With transition-state theory on HSE06-D3(BJ)//r2SCAN+rVV10, we obtain for bis(ethylcyclopentadienyl)ruthenium adsorbed on a full inhibitor layer of (dimethylamino)dimethyl(3,3,3-trifluoropropyl)silane (bound by SiMe2(C2H4CF3)(NMe2) + H* → SiC5H10F3* + C2H7N; 0.7 per nm²) on methylated amorphous SiO2 (a model of SiOCH), with 2.8 Si-CH3 and 1.4 OH per nm² (1.45 nm² cell) (remark: not checked against measurements; one patch of a glass that a learned potential made; the slab may have a lower form; with estimated vibrations) a Arrhenius activation energy of molecular desorption (250 °C) of 0.68 eV, a log10 of the rate constant of molecular desorption in s⁻¹ (150 °C) of 10.1, a log10 of the rate constant of molecular desorption in s⁻¹ (250 °C) of 11.7 and a log10 of the rate constant of molecular desorption in s⁻¹ (350 °C) of 12.7.

With DD-PBE0 on HSE06 geometries, we obtain for N at the O position paired with a vacant O site in GaInO4Zn [P2/m, No. 10] (Ga and Zn ordered in rows, charge 0, spin 1/2, on the O site with 2 Ga and 2 Zn at a mean 1.99 Å and the O site with 2 Ga and 2 Zn at a mean 2.03 Å, about C1 symmetry) (remark: this charge is never the stable one) a net spin on all the Ga atoms of 0.33 electrons, a net spin on all the In atoms of 0.02 electrons, a net spin on all the N atoms of 0.06 electrons, a net spin on all the O atoms of 0.35 electrons and a net spin on all the Zn atoms of 0.24 electrons.

With r2SCAN+rVV10, we obtain for the band of the Ge-H stretch of GeH2 bonded to two Si (the lower in wavenumber of 2 such; one mode per cell) at the reacting site before the step H* + H* → H2(g) (with both atoms from the first of two neighbouring top atoms that aren't dimerised (SiH-H and GeH-H); each site atom also has an outer H) on Si(001)-(2×1):H surface (2.4 nm² cell) (remark: not checked against measurements; this method's intensities are noisy on Si and Ge, and weak ones by twofold or more) an infrared intensity (per cell, field normal to the surface) of 8.1 km/mol.

Calculations on isolated Zn atom on a suspended pristine GaS monolayer with rev-vdW-DF2 on r2SCAN+rVV10 geometries (remark: not checked against measurements) yield a barrier to pass through the sheet from where it lands of 2.27 eV.

With PBE0-D3(BJ)//ωB97X-D3(BJ), we obtain for the gas-phase ion-pair formation e⁻ + InMe2(OH2) → InMe(OH2)⁺ + CH3⁻ + e⁻ (remark: not checked against measurements) a thermochemical threshold energy at 0 K of 7.92 eV.

With PBE0-D3(BJ)//ωB97X-D3(BJ), we obtain for gas-phase ligand exchange between WCl6 and AlH3 to form WHCl5 and AlH2Cl (remark: not checked against measurements; part of the path wasn't followed, so the barrier may be higher) a transition-state enthalpy at 298 K (relative to the separated reactants, singlet path) of 8.2 kJ/mol.

Calculations on Cl at the O position paired with a vacant Al site in alpha-Al2O3 [R-3c, No. 167] (charge -1, spin 1/2, about C1 symmetry, nucleus: Cl with 3 Al at 2.18 to 2.37 Å, part of the defect, 2.63 Å from the atom with the most spin) with HSE06 yield a quadrupole coupling eQVzz/h of ³⁵Cl of 14.9 MHz, a field-gradient asymmetry η of 0.36, a net spin on the atom (in its Voronoi cell) of 0.060 electrons, a net s spin on the atom (in its PAW sphere) of 0.005 electrons, a net p spin on the atom (in its PAW sphere) of 0.050 electrons and a net d spin on the atom (in its PAW sphere) of 0.001 electrons.

Calculations on bis(cyclopentadienyl)ruthenium adsorbed on a full inhibitor layer of acetylacetone (enol) (bound by Hacac + NH2* → C5H7O2* + NH3; 3.4 per nm²) on amorphous Si3N4 surface with 4.3 NH2 nm⁻² and 4.3 NH nm⁻² (1.16 nm² cell) with r2SCAN+rVV10 (remark: one patch of a glass that a learned potential made; the slab has a lower form) yield a shortest distance from the molecule's H to an inhibitor's H of 2.07 Å, a height of the precursor's Ru above the undisturbed layer's top heavy atom of 2.2 Å and a net Bader charge of the adsorbed molecule of 0.01 e.

Calculations on Si–O scission in Si(CH3)3-OSi(CH3)3 by OH⁻(aq) (3 further explicit waters, etchant at 1 mol/L, associative path) with ωB97M-V/SMD//B3LYP-D4 (remark: this method missed its lab check) yield a Gibbs energy barrier at 25 °C (largest rise from the reactants or any minimum reached first) of 82.6 kJ/mol, a log10 of the Eyring rate per bond in s⁻¹ (25 °C, 1 mol/L of etchant) of -1.7 and a log10 of the second-order Eyring rate constant per bond in L mol⁻¹ s⁻¹ (25 °C, dilute limit) of -1.7.

Calculations on wurtzite AlN doped with 16.7% B on the cation sites, with the dopants aligned in continuous columns along the c axis (stress-free, Al40B8N48 cell, single domain) with r²SCAN (remark: the same calculation in r2SCAN+rVV10 missed its lab check) yield a piezoelectric constant d33 of 4.6 pm/V, a piezoelectric constant d31 of -1.8 pm/V, a piezoelectric constant d15 of -1.2 pm/V and a piezoelectric constant d33,f of a clamped film (along c) of 3.52 pm/V.

With harmonic transition-state theory on RPBE//rev-vdW-DF2, we obtain for the reaction CH3I(a) → CH3(a) + I(a) on IrSi(011), Si termination, b < a < c axis convention a log10 of the forward rate constant in s⁻¹ (200 °C) of 5.4, a log10 of the forward rate constant in s⁻¹ (300 °C) of 6.6, a log10 of the forward rate constant in s⁻¹ (400 °C) of 7.5, a log10 of the backward rate constant in s⁻¹ (300 °C, per site at unit coverages) of -8.7 and a log10 of the reaction probability per collision from the gas (300 °C) of -9.1.

With r2SCAN+rVV10//rev-vdW-DF2, we obtain for the surface reaction TaCl5* + Si* → TaCl4* + SiCl* on the Si-terminated TaSi2(10-12) surface (remark: this method puts whole depositions too far uphill) a reaction energy (each species adsorbed separately) of -0.39 eV.

Calculations on HfO2:Ba (Pca2₁, 9.38% cation-site substitution, 4.69% of O sites vacant for charge balance) (stress-free, one quasi-random Hf29Ba3O61 cell) with r2SCAN+rVV10 (remark: not checked against measurements; a more distorted form of the stress-free polar phase is lower) yield a lattice constant a of 5.281 Å, a lattice constant b of 5.050 Å and a lattice constant c of 5.133 Å.

With LAK on r2SCAN geometries, we obtain for a Ga atom (bonded to 4 O at 1.81 to 1.89 Å) (the higher in coupling of 2 such) in amorphous oxide of In and Ga in the atomic ratio 1:5 (defect-free, quenched sample 2) (remark: such values missed their lab check; a learned potential made the glass) a quadrupole coupling C_Q of ⁷¹Ga of 18.6 MHz.

With r2SCAN with semicore states, we obtain for an In atom (bonded to 6 O at 2.07 to 2.29 Å) in amorphous oxide with a metal composition of In:Ga:Zn = 2:3:1 (defect-free, quenched sample 1) (remark: such values missed their lab check, which had only other elements; a learned potential made the glass) a quadrupole coupling C_Q of ¹¹⁵In of 115 MHz.

With ωB97M-V//r2SCAN+rVV10, we obtain for HfCl4 adsorbed on a full inhibitor layer of butylphosphonic acid (bound by BuPO3H2 + OH* → PC4H10O3* + H2O; 4.5 per nm²) on hydroxylated m-ZrO2(-111) slab carrying 4.5 bridging OH per nm² (1.33 nm² cell) (remark: not checked against measurements; includes a rearrangement of the surface; the reference layer relaxed to a lower form) a molecular adsorption energy (negative if bound) of -1.59 eV.

Calculations on the protolytic equilibrium [YF3(H2O)4] ⇌ H⁺ + [YF3(OH)(H2O)2]⁻ + H2O in aqueous medium with LC-ωPBE-D3(BJ)/SMD//B3LYP-D4 with no outer waters and a literature proton hydration energy (remark: the same calculation in ωB97M-V/SMD missed its lab check; the method's mean absolute error on like measurements is 4.1 log units) yield a pKa at 25 °C of 11.9.

Calculations on the reaction CCCHCC* → CHCC* + C2* on Al-terminated θ-CuAl2(001) with harmonic transition-state theory on RPBE//rev-vdW-DF2 yield a log10 of the forward rate constant in s⁻¹ (200 °C) of 1.8, a log10 of the forward rate constant in s⁻¹ (300 °C) of 3.6 and a log10 of the forward rate constant in s⁻¹ (400 °C) of 4.9.

With CCSD(T)//PBE0-D3(BJ), we obtain for the gas-phase reaction MoOI3 → MoOI2 + I (remark: not checked against measurements) a reaction enthalpy at 298 K of 206.2 kJ/mol.

Calculations on MoBr2* decomposition to MoBr* + Br* over Mo/N-terminated β-Mo2N(001) with optB88-vdW//rev-vdW-DF2 (remark: the same calculation in rev-vdW-DF2 missed its lab check) yield an activation barrier from the adsorbed reactant of 0.43 eV.

Calculations on the reaction MoOF4 → MoOF3* + F* on amorphous Ta2O5 with 4.7 OH per nm² (1.27 nm² cell) with r2SCAN+rVV10 (remark: one patch of a glass that a learned potential made; the slab has a lower form) yield a Mo-O distance at the transition state (a bond that the reaction forms) of 1.90 Å, a F-Ta distance at the transition state (a bond that the reaction forms) of 1.94 Å, a Mo-F distance at the transition state (a bond that the reaction breaks) of 2.89 Å and a lower bound on the transition state's imaginary frequency of 56 cm-1.

With r²SCAN, we obtain for Ga migration by the interstitial mechanism in bixbyite In2O3 [Ia-3] (path: the lowest for long-range travel, charge +3) (remark: not checked against measurements) a migration barrier of 1.04 eV.

With LAK on r2SCAN geometries, we obtain for an O atom (neighbours Zn at 1.96 Å (which has 4 O), Zn at 2.10 Å (5 O), In at 2.12 Å (4 O), In at 2.22 Å (6 O); 3.19 Å from the defect) at an O vacancy (charge +1; the missing O was bonded to 3 In and 1 Zn; nearest metals In at 2.0 Å, In at 2.3 Å, Zn at 2.4 Å, In at 2.4 Å and Zn at 3.2 Å) in amorphous oxide with a metal composition of In:Ga:Zn = 4:1:1 (remark: a learned potential made the glass; it may ionize in a larger cell; this form is never the stable one in HSE06) a net s spin on the atom (in its PAW sphere) of 0.005 electrons and a net p spin on the atom (in its PAW sphere) of 0.043 electrons.

With r²SCAN, we obtain for a Zn atom (neighbours O at 1.84, 1.87 and 1.91 Å; nearest metal Zn at 3.02 Å; 3.52 Å from the defect) at interstitial H (charge +1; as a hydroxyl; nearest metals Zn at 2.3 Å, Zn at 2.5 Å, In at 2.6 Å, Zn at 2.9 Å and In at 2.9 Å) in amorphous oxide of In and Zn in the atomic ratio 1:1 (remark: not checked against measurements; a learned potential made the glass; without the cell's charged background, about 0.2 eV higher per unit of positive charge; with the core hole its sign may differ) an initial-state Zn 1s binding-energy shift (relative to its element's mean in the defect-free film) of 0.72 eV and an initial-state Zn 1s binding-energy shift (relative to the same atom without the defect) of 0.38 eV.